{"compound": "Au self-diffusion along the Σ5 (210)[001] symmetric tilt boundary in fcc Au", "method": "RPBE", "remark": "the same calculation in r2SCAN missed its lab check", "VFE of Au [eV]": 0.20, "Au self-interstitial formation energy [eV]": 0.39}